Crystal, Symmetry, System, Functional, Remark, Result
H2O on β-Si3N4(0001) with 6.0 Cl and 6.0 NH per nm², -, "coverage 0.67 per nm², intact", HSE06-D3//r2SCAN+rVV10, "not checked against measurements; at best metastable, as a reacted form is lower in r2SCAN+rVV10", "adsorption energy, negative when adsorption is favourable -0.15 eV"
HfZrO4, Pc, "F on O's site next to interstitial H, polar orthorhombic phase, Hf and Zr in alternate (001) planes, charge +1, spin 1/2, on the O site with 1 Hf and 2 Zr at a mean 2.11 Å, about C1 symmetry, nucleus: F with 2 Zr at 2.20 to 2.30 Å, 1 Hf at 2.25 Å and 1 O at 2.46 Å, part of the defect, 2.2 Å from the atom with the most spin", PBEsol on HSE06 geometries, this charge is never the stable one; in a test radical the isotropic part was over 25% off the all-electron value, a_iso(¹⁹F) -0.85 MHz; anisotropic ¹⁹F hyperfine constant b (A∥ = a + 2b) 6.19 MHz
reaction Ru(PhEt)(chd)* → Ru(cyclo[CH2CHCHCHCHCH])(PhEt)* + H* on Ru(0001), -, "PhEt: ethylbenzene, chd: 1,3-cyclohexadiene", harmonic transition-state theory on optB88-vdW//rev-vdW-DF2, the same calculation in rev-vdW-DF2 missed its lab check on barriers, "log10 of the forward rate coefficient in s⁻¹ at 200 °C 3.2; log10 of the forward rate coefficient in s⁻¹ at 300 °C 5.0; log10 of the forward rate coefficient in s⁻¹ at 400 °C 6.3; lg(k_rev/s⁻¹) at 300 °C, site-normalised, unit coverages -13.5; log10 of the reaction probability per incident gas molecule at 300 °C 0.0"
gas-phase reaction In(CF3)3 → In(CF3)2 + CF3, -, -, ωB97M(2)//PBE0-D3(BJ), not checked against measurements, bond dissociation enthalpy at 298 K 243.1 kJ mol⁻¹
F segregated to the coincidence interface between Mo(001) and TiN(001), -, "one solute atom per 0.79 nm², matched at 8:9 surface cells, rotated by 45°, TiN strained by -0.7% and -0.7%", DFT (r2SCAN), "not checked against measurements; an idealized interface, with no sites tried inside the TiN", segregation energy at the preferred site with respect to the substitutional position in bulk Mo (negative = exothermic) -3.94 eV
gaseous SiCl3OCH(CH3)2, -, 10 Pa in 100 Pa of N2, unimolecular rate theory on PBE0-D3(BJ), the same calculation in ωB97M-V missed its lab check on main-group rates, "lg(k/s⁻¹) at 100 °C, total for one-step unimolecular decomposition -16.8; lg(k/s⁻¹) at 200 °C, total for one-step unimolecular decomposition -10.3; lg(k/s⁻¹) at 300 °C, total for one-step unimolecular decomposition -6.0; lg(k/s⁻¹) at 400 °C, total for one-step unimolecular decomposition -3.0; temperature at which the overall one-step unimolecular dissociation rate reaches 0.01 s⁻¹ 445 °C"
direct dissociation of CN* to adsorbed C and adsorbed N over Mo(321), -, -, harmonic transition-state theory on r2SCAN+rVV10//rev-vdW-DF2, the same calculation in rev-vdW-DF2 missed its lab check on barriers, "log10 of the forward rate coefficient in s⁻¹ at 200 °C 0.1; log10 of the forward rate coefficient in s⁻¹ at 300 °C 2.3; log10 of the forward rate coefficient in s⁻¹ at 400 °C 3.9; lg(k_rev/s⁻¹) at 300 °C, site-normalised, unit coverages 0.3"
amorphous phase of In-Ga-Zn-O with 3:2:1 cation stoichiometry, -, "In atom (bonded to 6 O; 3.05 Å from the defect) at interstitial H (charge +1; as a hydroxyl; nearest metals Ga at 2.4 Å, In at 2.6 Å, Zn at 2.6 Å, Ga at 2.8 Å and In at 3.1 Å)", DFT (r2SCAN), "such values missed their lab check, which had only other elements; a learned potential made the glass", indium-115 quadrupolar coupling C_Q -148 MHz; EFG asymmetry parameter η 0.20